Simulation summary

wurtzite GaN (P63mc), Cd on Ga's site next to Zn on Ga's site, net spin 2 μB at charge 0 and 1 μB at charge -1
functional: HISS
remark: such values missed their lab check
PL FWHM (0 K, electron capture, initial charge 0): 0.42 eV

rutile TiO2, Re substituting for Ti (Re_{Ti}), total magnetization (μB): 1 for q = +2, 2 for q = +1, metastable minimum for q = +1
functional: HISS
remark: depends on the cell's size; such values missed their lab check
PL FWHM (0 K, electron capture, initial charge +2): 0.51 eV

Si, substitutional Bi adjacent to substitutional C (Bi_{Si}–C_{Si}), spin state with total moment 1 μB for defect charge 0 and 0 μB for defect charge -1
functional: DD-r2SCAN
remark: such values missed their lab check
PL FWHM (0 K, hole capture, initial charge -1): 0.15 eV

ZrHfO4 (Pc, #7), Ti substituting for Hf (Ti_{Hf}), spin state with total moment 0 μB for defect charge 0 and 1 μB for defect charge -1
functional: HSE
remark: the host also self-traps holes; such values missed their lab check
PL FWHM (0 K, hole capture, initial charge -1): 0.54 eV

ZnO, Ga substituting for Zn adjacent to a vacant Zn site (Ga_{Zn}–Vac_{Zn}), spin state with total moment 2 μB for defect charge +1 and 1 μB for defect charge 0
functional: DD-r2SCAN
remark: such values missed their lab check
PL FWHM (0 K, electron capture, initial charge +1): 0.45 eV

β-Ga2O3 (C2/m), Al on Ga's site next to a vacancy of O, on the O site with 3 Ga neighbours at a mean 1.91 Å and the Ga site with 6 O neighbours at a mean 2.00 Å, net spin 0 μB at charge +2 and 1 μB at charge +1, in a metastable form at charge +2
functional: HISS
remark: one charge is never the lowest (negative U); the pair isn't bound at some charges; one vibration describes it poorly; the host also self-traps holes; such values missed their lab check
PL FWHM (0 K, hole capture, initial charge +1): 0.52 eV

c-In2O3, Ru substituting for In (Ru_{In}), In site surrounded by 6 O atoms averaging 2.18 Å away, m_tot(q = +2) = 3 μB, m_tot(q = +1) = 2 μB
functional: DD-r2SCAN
remark: such values missed their lab check
PL FWHM (0 K, electron capture, initial charge +2): 0.46 eV

AlAs, vacant Al site (Vac_{Al}), spin state with total moment 3 μB for defect charge 0 and 2 μB for defect charge -1
functional: HISS
remark: the spin is unsure; such values missed their lab check
PL FWHM (0 K, hole capture, initial charge -1): 0.16 eV

cubic Y2O3, N substituting for O (N_{O}), spin state with total moment 1 μB for defect charge 0 and 0 μB for defect charge -1
functional: HISS
remark: the host also self-traps holes; such values missed their lab check
PL FWHM (0 K, hole capture, initial charge -1): 0.55 eV

HfSiO4 (I41/amd, #141), Ti substituting for Hf (Ti_{Hf}), spin state with total moment 1 μB for defect charge -1 and 2 μB for defect charge -2
functional: HISS
remark: such values missed their lab check
PL FWHM (0 K, hole capture, initial charge -2): 0.58 eV

monoclinic HfO2 (P21/c), C on O's site next to a vacancy of O, on the O site with 4 Hf neighbours at a mean 2.20 Å and the O site with 3 Hf neighbours at a mean 2.08 Å, net spin 1 μB at charge -1 and 0 μB at charge -2, in a metastable form at charge -2
functional: HISS
remark: the host also self-traps holes; such values missed their lab check
PL FWHM (0 K, hole capture, initial charge -2): 0.49 eV

Cu2O (Pn-3m), Zn on Cu's site, net spin 0 μB at charge +1 and 1 μB at charge 0
functional: HISS
remark: such values missed their lab check
PL FWHM (0 K, hole capture, initial charge 0): 0.19 eV

C (Fd-3m), Y on C's site, net spin 0 μB at charge +1 and 1 μB at charge 0
functional: HSE
remark: the spin is unsure; may be a broken-symmetry spin state; such values missed their lab check
PL FWHM (0 K, electron capture, initial charge +1): 0.19 eV
PL FWHM (0 K, hole capture, initial charge 0): 0.20 eV

hexagonal La2O3 (P-3m1), Sb on La's site, net spin 1 μB at charge -1 and 0 μB at charge -2, in a metastable form at charge -1
functional: HISS
remark: one charge is never the lowest (negative U); the host also self-traps holes; such values missed their lab check
PL FWHM (0 K, hole capture, initial charge -2): 0.43 eV

GaP, Ga interstitial (Ga_{i}), spin state with total moment 1 μB for defect charge 0 and 0 μB for defect charge -1
functional: HISS
remark: one charge is never the lowest (negative U); such values missed their lab check
PL FWHM (0 K, electron capture, initial charge 0): 0.17 eV

wurtzite AlN (P63mc), Ir on Al's site, net spin 2 μB at charge 0 and 3 μB at charge -1
functional: HSE
remark: such values missed their lab check
PL FWHM (0 K, electron capture, initial charge 0): 0.45 eV
PL FWHM (0 K, hole capture, initial charge -1): 0.43 eV

3C-SiC (F-43m, #216), Zn substituting for Si (Zn_{Si}), spin state with total moment 2 μB for defect charge 0 and 1 μB for defect charge -1
functional: DD-r2SCAN
remark: such values missed their lab check
PL FWHM (0 K, hole capture, initial charge -1): 0.29 eV

cubic Sc2O3 (Ia-3, #206), N substituting for O (N_{O}), spin state with total moment 1 μB for defect charge 0 and 0 μB for defect charge -1
functional: r²SCAN
remark: such values missed their lab check
PL FWHM (0 K, electron capture, initial charge 0): 0.60 eV

monoclinic ZrO2 (P21/c, #14), Au substituting for Zr (Au_{Zr}), spin state with total moment 0 μB for defect charge -1 and 1 μB for defect charge -2
functional: DD-r2SCAN
remark: such values missed their lab check
PL FWHM (0 K, electron capture, initial charge -1): 0.62 eV

beta-Si3N4 (P63/m), B on Si's site next to a vacancy of N, on the N site with 3 Si neighbours at a mean 1.73 Å, net spin 0 μB at charge +2 and 1 μB at charge +1
functional: HISS
remark: one charge is never the lowest (negative U); such values missed their lab check
PL FWHM (0 K, electron capture, initial charge +2): 0.64 eV

rutile SnO2 (P42/mnm, #136), Co substituting for Sn (Co_{Sn}), spin state with total moment 2 μB for defect charge +1 and 1 μB for defect charge 0
functional: DD-r2SCAN
remark: the spin is unsure; such values missed their lab check
PL FWHM (0 K, electron capture, initial charge +1): 0.43 eV

GaAs, N substituting for As adjacent to H at an interstitial site (N_{As}–H_{i}), total magnetization (μB): 1 for q = 0, 0 for q = -1, metastable minimum for q = -1
functional: HISS
remark: such values missed their lab check
PL FWHM (0 K, hole capture, initial charge -1): 0.20 eV

argutite (GeO2), Hg substituting for Ge (Hg_{Ge}), spin state with total moment 1 μB for defect charge -1 and 0 μB for defect charge -2
functional: r²SCAN
remark: such values missed their lab check
PL FWHM (0 K, hole capture, initial charge -2): 0.55 eV

zinc-blende SiGe (F-43m, #216), P substituting for Si adjacent to a vacant Si site (P_{Si}–Vac_{Si}), ordered alloy, total magnetic moment 1 μB for q = -2 and 0 μB for q = -3
functional: DD-r2SCAN
remark: the same atoms are lower as another defect; such values missed their lab check
PL FWHM (0 K, hole capture, initial charge -3): 0.08 eV

Si2N2O (Cmc21), Sb on Si's site, net spin 1 μB at charge 0 and 0 μB at charge -1
functional: r²SCAN
remark: such values missed their lab check
PL FWHM (0 K, electron capture, initial charge 0): 0.56 eV
PL FWHM (0 K, hole capture, initial charge -1): 0.55 eV

MgO, Cu substituting for Mg (Cu_{Mg}), spin state with total moment 1 μB for defect charge 0 and 0 μB for defect charge -1
functional: HSE
remark: such values missed their lab check
PL FWHM (0 K, electron capture, initial charge 0): 0.75 eV
PL FWHM (0 K, hole capture, initial charge -1): 0.71 eV

CuAu-type GaInAs2, Ru substituting for Ga (Ru_{Ga}), spin state with total moment 0 μB for defect charge +1 and 1 μB for defect charge 0
functional: HSE
remark: such values missed their lab check
PL FWHM (0 K, hole capture, initial charge 0): 0.12 eV

ZnGaInO4 (P2/m, #10), Hf substituting for In adjacent to an O interstitial (Hf_{In}–O_{i}), cation-ordered structure, In site coordinated by 6 O, average distance 2.19 Å, total magnetic moment 1 μB for q = 0 and 0 μB for q = -1
functional: HISS
remark: one charge is never the lowest (negative U); such values missed their lab check
PL FWHM (0 K, hole capture, initial charge -1): 0.50 eV

InP, Bi substituting for In (Bi_{In}), spin state with total moment 0 μB for defect charge +2 and 1 μB for defect charge +1
functional: r²SCAN
remark: such values missed their lab check
PL FWHM (0 K, electron capture, initial charge +2): 0.17 eV